DFT results

With GGA-PBEsol, we obtain for a sheet of HfZr2S6 (+0.75% uniaxial strain in its plane, at right angles to a shortest lattice vector) a strain-induced change in total energy of 0.454 meV per atom and a uniaxial stress as force per unit width (positive for tension) of 0.568 N/m. With r2SCAN meta-GGA, we obtain for ScInN2 in No. 166 (uniaxial [1-100] strain of +4.5%) (remark: doubtful: it includes the strain energy of another functional's geometry) a strain-induced change in total energy of 30.55 meV per atom. Calculations on Ge5SiN8 in No. 216 (ε_biax = +3% in the (111) plane) with GGA-PBE yield a strain-induced change in total energy of 29.25 meV per atom and an average in-plane stress (tensile positive) of 15.03 GPa. Calculations on Au2P3 in C2/m (+1.5% uniaxial strain along [001]) with GGA-PBEsol yield a strain-induced change in total energy of 0.819 meV per atom and a longitudinal stress in uniaxial tension (+) or compression (−) of 0.970 GPa.